Computed values

Within r2SCAN, Be on In's site next to O on P's site in zinc-blende InP (space group F-43m) (charge 0, C3v symmetry, atom: the defect's O, with 3 In as neighbours) is found to have an Einstein wavenumber ν̃_E in the stiffest direction with the remaining atoms held fixed of 399 cm^-1, an Einstein-oscillator wavenumber ν̃_E for one atom vibrating along its second-stiffest axis in an otherwise rigid lattice of 399 cm^-1 and a ν̃_E (softest axis, all other atoms fixed) of 219 cm^-1. acetic acid adsorbed on hydroxylated monoclinic ZrO2(001), with 7.5 bridging OH per nm² (coverage 0.93 per nm², reacted: split into C2H3O2 (on Zr) and H (on O), 1 O-H bond opened) was studied in HSE06-D3//r²SCAN+rVV10 (remark: not checked against measurements; other products may be lower), where its adsorption energy of the reacted state relative to the gas-phase molecule (negative if exothermic) equals -1.61 eV. Within HISS, P on In's site near the interface of Al2O3 on In-terminated InP(001) (0.9 Å into the InP from interface 1, the upper cation-terminated (001) face of InP against Al2O3, at a site bonded to 2 O + 2 P, Fermi level at the VBM of InP, against black P and tetragonal In) (remark: one site in one model; includes a wider rearrangement of the stack; not converged with the cell's size; a hybrid's energy for a metal is a doubtful reference; not checked against measurements) is found to have a ΔHf (q = -1) of 2.84 eV. A C atom (in C16H41HfN4, which has no bond to the surface; bonded to 2 H, N and C; C-N 1.46 Å, C-C 1.53 Å; one of 5 alike) of reacted Hf(NEt2)4 (turned into C16H41HfN4 (with H from the slab, with no bond to the surface)) on Ru(0001), with a full layer of H in fcc hollows (coverage 0.63 per nm²) was studied in r²SCAN+rVV10 (remark: other products may be lower), where its d_C-H equals 1.10 Å and its Δz above the uppermost heavy atom of the adsorbate-free surface equals 5.4 Å. Al on Si's site next to B on Si's site in beta-Si3N4 (space group P63/m) (charge -1, spin 1/2, about Cs symmetry, nucleus: Si with 4 N at 1.73 to 1.76 Å, 3.22 Å from the atom with the most spin, mean of 2 alike) was studied in HSE06 (remark: the isotropic part lacks core polarization), where its A_iso(²⁹Si) equals 3.66 MHz and its anisotropic ²⁹Si hyperfine constant b (A∥ = a + 2b) equals -0.59 MHz. An O atom (bonded to 2 Ga and 1 Zn; 2.53 Å from the defect) at an O vacancy holding one H (charge -1; as H on metal; the missing O was bonded to 2 Ga and 1 Zn; nearest metals Zn at 1.8 Å, Ga at 1.8 Å, Ga at 2.4 Å, Ga at 3.0 Å and Ga at 3.2 Å) in amorphous ternary oxide containing gallium and zinc in a mole ratio of 2 to 1 was studied in r2SCAN (remark: such values missed their lab check; a learned potential made the glass; it may ionize in a larger cell; metals trap two of the electrons), where its ¹⁷O quadrupolar coupling constant C_Q equals 5.30 MHz and its electric field gradient asymmetry parameter equals 0.70. Within r²SCAN+rVV10//rev-vdW-DF2, HiPr-amd adsorbed on Al-terminated Ni2Al3(10-11) (HiPr-amd: N,N'-diisopropylacetamidine) (remark: the same calculation in rev-vdW-DF2 missed its lab check on binding energies) is found to have a ΔG_ads (harmonic approximation, 200 °C, 10 Pa) of -0.81 eV, a ΔG_ads (harmonic approximation, 300 °C, 10 Pa) of -0.47 eV and a ΔG_ads (harmonic approximation, 400 °C, 10 Pa) of -0.14 eV. an Y atom dissolved interstitially in amorphous LaAlO3 (q = +3 e, averaged over the simulation cells) was studied in r²SCAN+rVV10 on r²SCAN geometries (remark: not checked against measurements; a learned potential made the glass), where its migration energy barrier to a distance of 10 Å, referenced to the lowest site equals 3.64 eV.